Simulation summary

DFT (PBE) gives a neutral vacancy on the P sublattice (V(P)) in SnPN3 in Amm2, No. 38 (periodic cell with 30 atoms) (remark: doubtful: the moment doesn't fit the electron count, so bands are partly filled on this k-mesh) a cell spin magnetic moment of 4.842 μ_B and a max. atomic spin moment ms of 0.938 μ_B.

PET-OMat-S (machine-learned potential) predicts that a neutral vacancy on the Ti sublattice (V(Ti)) in A15 Ti3Sb (Ti-rich limit, 32-atom supercell) has a formation energy of 1.25 eV.

DFT (PBE) gives ordered Nb0.5Ta0.5Si in Amm2, No. 38 a N(E) within ~0.2 eV of EF of 0.387 states/eV per atom and a mean Fermi speed of 6.794 10⁵ m/s.

WC predicts that the Co-Ru compound CoRu3 in Pm-3m, No. 221 (remark: doubtful: it includes the strain energy of another functional's geometry) has a ΔE_mix vs. Fm-3m Co and Fm-3m Ru of 50.66 meV per atom.

PBEsol+D3(BJ)+SOC gives a (101) slab of body-centered tetragonal In (12.9 Å thin film) a N(E) within ~0.2 eV of EF of 0.492 states/eV per atom.

HSE06@PBE predicts that the (001) surface of rock-salt LiCl in Fm-3m (15.4 Å film) has an electron affinity of 0.90 eV.

PET-OMAD-S (machine-learned potential) predicts that Al replacing Sn (Al(Sn)) in Ag-Cu-Ni-Sn compound AgCuNiSn in F-43m, No. 216 (1 of 8 replaced) has an energy of substitution of -0.46 eV.

MEAM (force field) gives a (0001) slab of Mn-Fe-Ni compound MnFe2Ni9 in P-3m1, No. 164 (6.1 Å thin film) a specific surface energy of 1.82 J/m².

HSE06+D3(BJ)-ATM predicts that a 2D form of GaTeCl in Pnnm, No. 58 (number of layers: 1) has an electron affinity of 3.88 eV.

DFT (PBEsol) gives a (100) slab of TlCsP2S6 in Imm2, No. 44 (7.1 Å thin film) a mean distance to the closest neighbouring atom of 2.281 Å, a distance between the top and bottom atomic planes of the slab of 6.492 Å and a shortest interatomic distance of 1.965 Å.

HSE06 hybrid DFT gives a (10-10) slab of wurtzite ZnS in P6_3mc, No. 186 (16.2 Å thin film) a VBM depth below vacuum of 6.57 eV. When ZnS (phase not stated) is measured, the ionisation energy is 7.5 eV.

DFT (PBE) predicts that a (100) slab of Sc-Au compound ScAu2 in I4/mmm, No. 139 (7.0 Å thin film) has a N(E) within ~0.2 eV of EF of 0.502 states/eV per atom.